{"compound": "CoPtAl6", "space_group": "R3m, No. 160", "method": "EAM (force field)", "remark": "doubtful: it relaxed to a cell whose proportions differ from the given one's by over 8%", "volume [Å³/atom]": 16}
{"compound": "TaTi2SiC4", "space_group": "P3m1", "system": "-4.5% biaxial strain in the (10-10) plane", "method": "HISS", "theoretical band gap [eV]": 0.0}
{"compound": "TiV2SnS8", "space_group": "P2/m", "method": "r²SCAN+D3(BJ)", "volume [Å³/atom]": 19}
{"compound": "Ti3FeTe6", "space_group": "R-3, No. 148", "method": "HSE", "theoretical band gap [eV]": 0.0}